Crystal, Case, Method, Remark, Quadrupole coupling C_Q of ¹⁷O [MHz], Field-gradient asymmetry η
low-density a-InGaZnO4 (ρ = 5.24 g/cm³), "O atom (of a hydroxyl; neighbours Ga at 1.96 Å (which has 5 O), Zn at 1.98 Å (4 O); H at 0.968 Å; 0.97 Å from the defect) at interstitial H (charge -1; as a hydroxyl; nearest metals Ga at 2.4 Å, Zn at 2.5 Å, Ga at 3.1 Å, Ga at 3.6 Å and Zn at 3.6 Å)", LAK on r2SCAN geometries, "such values missed their lab check; a learned potential made the glass; it may ionize in a larger cell; metals trap two of the electrons, and in HSE06 such forms are almost never as stable as charge +1; includes a lasting rearrangement of the glass; the sign means little, as η is near 1", -6.58, 0.87